Simulation summary

We ran r²SCAN+rVV10 on restructured clean m-HfO2(001) after adsorption of 11.4 HBr molecules per nm² (1.05 nm² surface cell) (remark: a rebuilt layer, which a real surface needn't reach; from a provisional projection) and found that its mean ICOHP of the intact back bonds to O before the modification (surface Hf bonded to 1 Br of the added atoms) is -5.30 eV and its mean ICOHP of the intact back bonds to O after the modification (surface Hf bonded to 1 Br of the added atoms) is -4.58 eV.
When a nitrogen-for-oxygen substitution in ordered Hf0.5Zr0.5O2 in Cmmm, no. 65 (4g position with 1 Hf + 2 Zr coordination, d_mean = 2.10 Å, using the chemical potentials of the elemental phases) is calculated with rev-vdW-DF2 with HSE06 band edges (remark: not checked against measurements), the formation energy with Fermi level in mid gap is 4.50 eV and the most stable charge with Fermi level in mid gap is -1 e.
We ran RPBE+D4 on interstitial N at the coincidence interface of Pnma NiSi(010) with two sheets of graphene (one solute in every 1.13 nm², 4:21 surface cells coincident, 12.6° twist, graphene lattice strained by 2.4% and 1%) (remark: the same calculation in r2SCAN missed its lab check; an idealized interface, with no sites tried inside the graphene) and found that its Rice-Wang change in the work of separation per solute atom (negative if embrittling) (solute on the graphene fracture surface) is 5.52 eV.
When a C atom (bonded to 3 H and Al; one of 2 alike) of intact adsorbed AlMe2(OiPr) on α-quartz SiO2(0001) with 9.7 geminal silanols per nm² (coverage 0.70 per nm²) is calculated with r²SCAN ΔSCF on r²SCAN+rVV10 geometries (remark: not checked against measurements), the core-level C 1s binding-energy shift (relative to C bonded to 3 H and Al in gaseous AlMe2(OiPr)) is -0.97 eV, the initial-state part of the C 1s shift (relative to C bonded to 3 H and Al in gaseous AlMe2(OiPr)) is -0.31 eV and the final-state (screening) part of the C 1s shift (relative to C bonded to 3 H and Al in gaseous AlMe2(OiPr)) is -0.66 eV.
We ran LDA on PBEsol geometries on randomly placed C atoms on Si sites in cobalt silicide CoSi in P213, no. 198 (12% of Si sites, equivalent to 6.2 per 100 total lattice sites) and found that its density of states at the Fermi level is 0.24 states/(eV atom).
When antipolar orthorhombic (Pbca) HfO2 with Sr on 3.12% of the cation sites and compensating vacancies on 1.56% of the O sites (clamped to the polar phase's (001) plane at 0% biaxial strain, in its own lowest orientation, one quasi-random Hf31SrO63 cell) is calculated with r2SCAN (remark: not checked against measurements), the shortest edge of the pseudocubic cell is 5.035 Å, the middle edge of the pseudocubic cell is 5.080 Å and the longest edge of the pseudocubic cell is 5.259 Å.
When P21/c ZrO2 with 6.25% of the cations replaced by Ti (film constrained in plane to the (001) net of the polar phase, biaxially strained by +3%, own lowest-energy orientation, alloy modeled by one Zr30Ti2O64 SQS) is calculated with HSE06 on r²SCAN+rVV10 geometries (remark: not checked against measurements), the computed band gap (counting any defect levels) is 4.7 eV.
When a single Mo adatom on Co(0001) with Bi in a quarter of its top layer is calculated with transition-state theory on r²SCAN+rVV10 with RPBE's prefactor (remark: not checked against measurements; the adatom is metastable, as it's lower once it enters or rearranges the surface; the added element's arrangement is assumed), the rate per path of hopping in the easiest direction (25 °C) is 3.6 s⁻¹, the rate per path of hopping in the easiest direction (100 °C) is 850 s⁻¹, the rate per path of hopping in the easiest direction (250 °C) is 430000 s⁻¹ and the rate per path of hopping in the easiest direction (400 °C) is 1.3e+07 s⁻¹.
We ran r2SCAN on a Ga atom (bonded to 4 O; 3.06 Å from the defect) at interstitial H (charge -1; as a hydroxyl; nearest metals Zn at 2.5 Å, Ga at 2.7 Å, Ga at 2.8 Å, Zn at 2.8 Å and In at 2.9 Å) in a-InGaZnO4 model prepared by cooling at 3 K/ps (remark: such values missed their lab check; a learned potential made the glass; metals trap two of the electrons, and in HSE06 such forms are almost never as stable as charge +1; the sign means little, as η is near 1) and found that its quadrupole coupling C_Q of ⁷¹Ga is -15.0 MHz and its field-gradient asymmetry η is 0.96.
When the product complex of the gas-phase protolysis Mo(CH2CHCH2)Cp(CO)2 + CH3OH → Mo(CH3O)Cp(CO)2 + CH3CHCH2 (S = 0) is calculated with r²SCAN-D4//ωB97X-D3(BJ) (remark: not checked against measurements), the enthalpy at 298 K relative to the separated reactants is -2.4 kJ/mol.
We ran RPBE//rev-vdW-DF2 on the reaction RhCl(CO)2(g) + 1/6 Al(CH3)3(g) → Rh(s) + 1/6 AlCl3(g) + 1/2 CH3Cl(g) + 2 CO(g) (remark: this method missed its lab check, putting depositions too far uphill) and found that its electronic reaction energy is 0.43 eV, its reaction free energy with each gas at 1 bar (200 °C) is -0.46 eV, its reaction free energy with each gas at 1 bar (300 °C) is -0.63 eV and its reaction free energy with each gas at 1 bar (400 °C) is -0.79 eV.
We ran HSE06 on r²SCAN geometries on an H atom (neighbours In at 1.69 Å (which has 4 O), Ga at 2.15 Å (4 O), In at 2.20 Å (4 O); nearest O at 2.37 and 2.48 Å; H at 2.20 Å) at an O vacancy holding two H (charge 0; as two H on metals; the missing O was bonded to 2 In and 1 Ga; nearest metals In at 1.8 Å, Ga at 1.8 Å, In at 2.3 Å, Ga at 3.1 Å and Ga at 3.2 Å) in In-Ga-Zn oxide (amorphous, 1:3:2 metal atomic ratio) (remark: such values missed their lab check, which had only other elements; a learned potential made the glass) and found that its quadrupole coupling C_Q of ²H is 0.076 MHz and its field-gradient asymmetry η is 0.14.
We ran r²SCAN+rVV10 on a loss peak (mostly the C-H stretch of CH bonded to three C) in the infrared difference spectrum (after less before, reacting groups only, field normal to the surface, 20 cm-1 line width) of the step C-H* + SiMe3(NMe2) → C-SiMe3* + HNMe2 on diamond(111), with one H on each top C atom (0.9 nm² cell) (remark: the product may have lower forms) and found that its harmonic wavenumber is 2926 cm-1.
We ran scalar-relativistic ωB97M-V on a two-atom system of uncharged Be and Mn in free space (lowest electronic state found, relative to the separated-atom limit) (remark: not checked against measurements) and found that its interaction energy (0.1 Å apart) is 7330.7 eV, its interaction energy (0.125 Å apart) is 5145.2 eV, its interaction energy (0.15 Å apart) is 3789.7 eV, its interaction energy (0.2 Å apart) is 2223.8 eV, its interaction energy (0.25 Å apart) is 1385.6 eV and its interaction energy (0.3 Å apart) is 904.9 eV.
When an aluminum-for-molybdenum substitution in molybdenum nitride MoN in Pnma, no. 62 is calculated with RPBE on r²SCAN geometries (remark: not checked against measurements; the perfect host can distort, which makes this less sure), the solution energy (against bulk Al and bulk Mo) is -0.35 eV.
When the reaction Al(CH3CH(CH2)CH3)2(N(CH3)2)* → Al(CH3CH(CH2)CH3)2* + N(CH3)2* on Al-terminated Al3Ta(110) is calculated with rev-vdW-DF2 (remark: this method missed its lab check), the activation barrier from the adsorbed reactant is 0.73 eV and the energy of the transition state relative to the gas-phase reactant is -1.37 eV.